DFT results

With transition-state theory on ωB97M-V//r2SCAN+rVV10, we obtain for the reaction [C2H3O2]* + RuCpEt(CO)2 → [C2H3O2]Ru(C5H5)Et(CO)* + CO (RuCpEt(CO)2 = dicarbonyl(cyclopentadienyl)(ethyl)ruthenium) at a full inhibitor layer of acetic acid (bound by AcOH + OH* → C2H3O2* + H2O; 0.7 per nm²) on SiOCH, modeled as methylated amorphous SiO$_2$ with 2.8 Si-CH$_3$ and 1.4 OH per nm² (1.45 nm² cell, gas at 10 Pa) (remark: not checked against measurements; an unconfirmed saddle; one patch of a glass that a learned potential made; the slab may have a lower form; with estimated vibrations) a log10 of the net rate per site in s⁻¹, ignoring competing reactions (150 °C) of -22.4, a log10 of the net rate per site in s⁻¹, ignoring competing reactions (250 °C) of -18.4 and a log10 of the net rate per site in s⁻¹, ignoring competing reactions (350 °C) of -15.7.